Simulation summary

compound; symmetry; case; theory; remark; lower limit of the stable charge states [e]
diamond-cubic Ge; Fd-3m; Ir on Ge's site; DD-RSH-CAM; "a further charge may be stable; this method missed its lab check"; -1
ordered In0.125Al0.875N; Cm, #8; Cr substituting for In, an ordered alloy; DFT-HSE06; this method missed its lab check; -1
ordered Ga0.125Al0.875N; Cm, #8; Fe substituting for Al, an ordered alloy, on the 2a site with 4 N neighbours at a mean 1.90 Å; r2SCAN with HSE06 band edges; this method missed its lab check; -1
CuAu-ordered GaAlAs2; P-4m2; interstitial Mg, an ordered alloy; DFT-HSE06; "a further charge may be stable; a lower state may be missing; the guest may have taken a host atom's site; this method missed its lab check"; 0.00